Simulation summary

PtSi(011) [Pnma]/ScB₂(112̄0) [P6/mmm] interface | r2SCAN+rVV10 | work per unit area to separate the interface into two free surfaces 3.99 J m⁻² | shortest interfacial contact distance 2.21 Å | contact potential difference Φ(PtSi) − Φ(ScB₂) 1.24 eV